DFT results

TiTaRu2 (Fm-3m), at 6 GPa | DFT-PBE | average Fermi velocity: 3.529 10⁵ m/s
AgInCr4Se8 (F-43m), -1.5% biaxial strain in the (111) plane | DFT-PBEsol | net spin moment: 0.85 μ_B/atom
TiNbCo6 (P4/mmm) | PET-OMat-S (machine-learned potential) | average volume per atom: 11.8 A^3/atom
Sc₃In₃AlN₇ (Cm, No. 8), +3% biaxial strain in (001), no Poisson relaxation | DFT-PBEsol | harmonic mean of the directional hole effective masses: 0.770 m₀ | energy relative to the unstrained structure: 28.15 meV atom⁻¹ | mean in-plane stress σ_∥ (positive = tensile): 12.64 GPa
Ba₄MnTaO₈ (Cmmm, No. 65) | PBE+U | average volume per atom: 16.2 A^3/atom
Ti₂TaVS₈ (Cmm2, No. 35), +1.5% (100) biaxial strain | DFT-PBE | net spin moment: 0.13 μ_B/atom
CuScSn₂O₆ (R3, No. 146), lattice parameters set to CuAlSn₂O₆ values | DFT-HSE06 | computed bandgap: 1.75 eV
Pt₃TeO₆ (R3, No. 146) | DFT-PBEsol | average volume per atom: 12.9 A^3/atom
SnSi7C8 (P3m1), -3% uniaxial strain along [0001], other dimensions held | HSE06@PBE | computed minimum vertical band gap: 3.705 eV
LaSnAlTiO₆ (F4̄3m, No. 216) | TPSS | electron effective mass m*: 1.42 m₀
ordered Sr₀.₅Ca₀.₅SnO₃ (P4/mmm, No. 123) | DFT-r2SCAN | formation energy from the elements: -2.42 eV per atom
Mg3HgSe4 (Pm) | DFT-PBEsol | mass density: 4.562 g/cm³ | average nearest-neighbor distance: 2.579 angstrom | a-axis lattice constant: 6.880 angstrom | unit-cell parameter b: 4.261 angstrom | lattice parameter c: 7.320 angstrom | lattice angle β of the conventional cell: 90.00 °